| crystal | symmetry | system | theory | remark | result |
|---|---|---|---|---|---|
| fluorite-type SnO₂ | Fm3̄m, No. 225 | - | optB88-vdW | doubtful | density of states within about 0.2 eV of the Fermi level 0.015 states/eV per atom |
| Mn₂CoNiSb₂ | R3m, No. 160 | - | PW91 | doubtful: the average over energy may be far from the value at the Fermi level itself, and can even change the other way | density of states within about 0.2 eV of the Fermi level 0.435 states/eV per atom; spin polarisation near the Fermi level 76.00 % |
| ordered W₀.₅Mo₀.₅N | Pmm2, No. 25 | [010] axis strained by +1.5%, remaining dimensions unchanged | r2SCAN+rVV10 | - | density of states within about 0.2 eV of the Fermi level 0.507 states/eV per atom; mean Fermi velocity 5.472 10⁵ m/s; energy relative to the unstrained cell 5.197 meV/atom; uniaxial stress, positive in tension 10.95 GPa |
| GePb₃C₃Sn | Pm, No. 6 | (100)-plane biaxial strain: +1% | LAK | - | density of states within about 0.2 eV of the Fermi level 0.149 states/eV per atom |
| Hf₃Nb₃C₄ | P3m1, No. 156 | 7.5 GPa | optB88-vdW | - | density of states within about 0.2 eV of the Fermi level 0.497 states/eV per atom |
| Ba₂FeNbO₆ | P4/mmm, No. 123 | (110)-plane biaxial strain: -2% | AM05 | not the ground state | density of states within about 0.2 eV of the Fermi level 0.267 states/eV per atom; spin polarisation near the Fermi level -34.44 %; largest spin moment on one atom 3.171 μB; energy relative to the unstrained cell 8.771 meV/atom; mean in-plane stress, positive in tension -5.455 GPa |
| MoN | P6₃mc, No. 186 | - | vdW-DF | - | density of states within about 0.2 eV of the Fermi level 0.796 states/eV per atom; mean Fermi velocity 3.405 10⁵ m/s |
| Ti₃Zn | Pmm2, No. 25 | +1.5% (001) biaxial strain, out-of-plane dimension fixed | WC | - | density of states within about 0.2 eV of the Fermi level 1.060 states/eV per atom; mean Fermi velocity 1.444 10⁵ m/s; energy relative to the unstrained cell 5.837 meV/atom; mean in-plane stress, positive in tension 3.756 GPa |
| CoNiSi₂ | Pmn2₁, No. 31 | +3% (100) biaxial strain, out-of-plane dimension fixed | r2SCAN | - | density of states within about 0.2 eV of the Fermi level 0.353 states/eV per atom |
| TiTaC₂ | R3̄m, No. 166 | (0001)-plane biaxial strain: -0.5% | PBE | - | density of states within about 0.2 eV of the Fermi level 0.294 states/eV per atom; mean Fermi velocity 6.876 10⁵ m/s |
| B2 VRu | - | - | PBE | - | density of states within about 0.2 eV of the Fermi level 1.635 states/eV per atom; mean Fermi velocity 2.943 10⁵ m/s |
| α-Ti | P6₃/mmc, No. 194 | +0.75% strain applied along the [0001] axis | PBEsol | - | density of states within about 0.2 eV of the Fermi level 1.073 states/eV per atom; mean Fermi velocity 2.735 10⁵ m/s; energy relative to the unstrained cell 0.398 meV/atom; uniaxial stress, positive in tension 1.079 GPa |
| B2NAs | P-3m1 | on the lattice of B2NP | PBEsol | - | density of states within about 0.2 eV of the Fermi level 0.241 states/eV per atom |
| WVC₂ | Pmm2, No. 25 | -2.25% (100) biaxial strain, out-of-plane dimension fixed | PBE | - | density of states within about 0.2 eV of the Fermi level 0.700 states/eV per atom; mean Fermi velocity 3.151 10⁵ m/s; energy relative to the unstrained cell 24.90 meV/atom; mean in-plane stress, positive in tension -18.64 GPa |
| ReSSe | P3̄m1, No. 164 | (0001)-plane biaxial strain: -1% | r2SCAN+rVV10 | - | density of states within about 0.2 eV of the Fermi level 0.616 states/eV per atom |
| TiW₂NbSi₄ | Pmm2, No. 25 | -1% strain applied along the [010] axis | PBEsol | - | density of states within about 0.2 eV of the Fermi level 0.487 states/eV per atom; energy relative to the unstrained cell 1.232 meV/atom; uniaxial stress, positive in tension -1.970 GPa |